Calculated properties

Task: estimate the ωB97X-D3(BJ) result for gaseous ZnCl(hfac) (name: chloro(hexafluoroacetylacetonato)zinc).
Answer: Zn Hirshfeld charge 0.58 e, Cl Hirshfeld charge -0.31 e and Hirshfeld charge on the hexafluoroacetylacetonato ligand -0.28 e

Task: estimate the ωB97X-D3(BJ) result for gaseous ZnMe2(SMe2) (name: (dimethyl sulfide)dimethylzinc).
Answer: Zn Hirshfeld charge 0.39 e, Hirshfeld group charge of each methyl ligand -0.28 e and Hirshfeld charge on the dimethyl sulfide ligand 0.16 e

Task: estimate the ωB97X-D3(BJ) result for gaseous ZnMe2⁺ (doublet, cation of: dimethylzinc).
Answer: Zn Hirshfeld charge 0.65 e, Hirshfeld group charge of each methyl ligand 0.17 e, Hirshfeld atomic spin population of zinc 0.05 and Hirshfeld spin population per CH3 ligand 0.47

Q: What does ωB97X-D3(BJ) give for gaseous ZnCl(OPh)⁺ (doublet, cation of: chloro(phenoxo)zinc)?
A: The Zn Hirshfeld charge is 0.71 e, the Cl Hirshfeld charge is -0.19 e, the Hirshfeld charge on the phenoxo ligand is 0.49 e, the Hirshfeld atomic spin population of zinc is 0.01, the Hirshfeld atomic spin population of chlorine is 0.00 and the Hirshfeld spin population on the phenoxo ligand is 0.99.

Task: estimate the ωB97X-D3(BJ) result for gaseous Zn(OSiMe3)2 (name: bis(trimethylsiloxo)zinc).
Answer: Zn Hirshfeld charge 0.68 e and Hirshfeld charge on each trimethylsiloxo ligand -0.34 e

Q: What does ωB97X-D3(BJ) give for gaseous ZnEt2(SMe2)⁺ (doublet, cation of: (dimethyl sulfide)diethylzinc)?
A: The Zn Hirshfeld charge is 0.48 e, the least positive Hirshfeld charge on one ethyl ligand is -0.09 e, the most positive Hirshfeld charge on one ethyl ligand is 0.19 e, the Hirshfeld charge on the dimethyl sulfide ligand is 0.43 e, the Hirshfeld atomic spin population of zinc is 0.12 and the lowest Hirshfeld spin population on one ethyl ligand is 0.12.

Task: estimate the ωB97X-D3(BJ) result for gaseous ZnCl2(OMe2)⁺ (doublet, cation of: dichloro(dimethyl ether)zinc).
Answer: Zn Hirshfeld charge 0.64 e, Hirshfeld charge on each Cl atom -0.02 e, Hirshfeld charge on the dimethyl ether ligand 0.40 e, Hirshfeld atomic spin population of zinc 0.01, Hirshfeld atomic spin population of each Cl 0.49 and Hirshfeld spin population on the dimethyl ether ligand 0.00

Q: What does ωB97X-D3(BJ) give for gaseous ZnCl(OCH2CF3) (name: chloro(2,2,2-trifluoroethoxo)zinc)?
A: The Zn Hirshfeld charge is 0.59 e, the Cl Hirshfeld charge is -0.29 e and the Hirshfeld charge on the 2,2,2-trifluoroethoxo ligand is -0.31 e.